Simulation summary

## HgCd3S4 (space group P3m1), on the lattice of HgZn3S4
PBE+D3(BJ) results
directionally averaged hole effective mass (harmonic mean): 0.292 mₑ